Crystal; Functional; Remark; Thermochemical threshold energy at 0 K [eV]
gas-phase dissociative ionization e⁻ + BMe2(CH2tBu) → BMe(CH2tBu)⁺ + CH3 + 2 e⁻; r2SCAN-D4//ωB97X-D3(BJ); not checked against measurements; 9.79
gas-phase ion-pair formation e⁻ + Sc(MeCp)3 → Sc(MeCp)2⁺ + MeCp⁻ + e⁻; B2GP-PLYP-D3(BJ)//ωB97X-D3(BJ); not checked against measurements; 6.49